First-principles data

When C on Al's site in wurtzite AlN in P63mc (net spin 1 μB at charge -2 and 0 μB at charge -3, in a metastable form at charge -2) is calculated with r2SCAN meta-GGA (remark: one charge is never the lowest (negative U); such energies were too low in their lab check), the E_abs for electron photoemission to the conduction band from q = -3 (vertical) is 1.72 eV and the vertical emission energy for radiative capture of a hole by the defect in charge state -3 is 3.18 eV.
When an In–Ti defect pair (In_Hf–Ti_Hf) in monoclinic hafnia in P21/c (charge 0, spin 1/2, about C1 symmetry, nucleus: Ti with 7 O at 1.89 to 2.27 Å, part of the defect, 2.05 Å from the atom with the most spin) is calculated with DD-PBE0 on HSE06 geometries (remark: transition-metal guests' couplings missed their lab check; a lower, rearranged state exists; the orbital term is left out, and may be large), the A_dip(⁴⁷Ti) (A∥ = A_iso + 2A_dip) is -0.25 MHz.
When the band of the Si-O stretch of O bonded to Hf and Si (mixed with the Hf-O stretch of O bonded to Hf and Si; one mode per cell) at the reacting site after the step O-HfCl3* + H2Se → O-HfCl2(SeH)* + HCl (earlier: HfCl4 binds at O-H and loses Cl as HCl) on Q³ α-cristobalite SiO2(101) surface (4.9 SiOH nm⁻²) (1.6 nm² per periodic cell) is calculated with DFT (PBEsol) (remark: not checked against measurements; the product may have lower forms; rough, from few k-points), the IIR per cell (in-plane, x + y) is 300 km/mol.
We ran PBEsol ΔSCF on r2SCAN+rVV10 geometries on a C atom (in C2F3O2; bonded to 3 F and C) of reacted CF3COOH (split into C2F3O2 (on Cu) and H (on O)) on pristine Cu2O(111) (adsorbed at a surface density of 0.81 × 10¹⁴ per cm²) (remark: its lab check passed, but had no case like this; another termination may be more stable; the surface is metastable, as it has a lower form; includes a rearrangement of the slab; other products may be lower; less sure, as electrons probably drifted into a level that the hole pulls down) and found that its C 1s binding energy (referenced to the vacuum level of the adsorbate-free surface, calibrated to one measured line) is 296.84 eV.
When Ni at the Σ9 symmetric tilt GB in fcc Rh with boundary plane (114) and tilt axis [1-10] (replacing Rh, 3.26 solute atoms per nm²) is calculated with r2SCAN meta-GGA, the minimum Ni–Rh separation is 2.50 angstrom, the shortest Ni-Ni contact is 2.69 angstrom, the q_Bader(Ni solute) is 0.22 e and the Δδn (normal expansion, relative to clean GB) is -0.08 angstrom.
When a Co dopant on a Hf site (Co_Hf) in ordered Hf0.5Zr0.5O2 in Cmmm is calculated with DD-RSH-CAM (remark: this method missed its lab check on levels), the zero-phonon line for electron capture in charge state -1 is 3.97 eV, the Franck–Condon shift for electron capture at charge -1 is 1.20 eV, the mean energy of the phonons coupled to electron capture by a center of charge -1 is 78 meV, the lower bound on the HR factor for electron capture at charge -1 is 15.3, the classical energy barrier to non-radiative electron capture by the defect in charge state -1 is 1.60 eV and the peak emission energy Eem for electron capture at charge -1 (if radiative) is 2.77 eV.
We ran BEEF-vdW on rev-vdW-DF2 geometries on an ordered monolayer of the carboxylic acid C12H22O2 (R-COOH → RCOO* + ½ H2, R = undec-10-enyl) on clean Cu(100) (remark: this kind of calculation missed its lab check) and found that its packing density with the lowest energy per molecule among 3.94, 4.51 and 5.26 is 4.51 molecules/nm².
We ran r2SCAN+rVV10 on a C atom (bonded to 3 H and C) of intact adsorbed EtOH on fluorinated anatase TiO2 (101) with 5.2 terminal F per nm² plus 5.2 bridging F per nm² (adsorbed at a surface density of 0.86 × 10¹⁴ per cm²) and found that its C–H bond length is 1.09 angstrom, its interatomic distance between bonded C atoms is 1.51 angstrom and its vertical distance above the highest heavy atom of the adsorbate-free surface is 2.1 angstrom.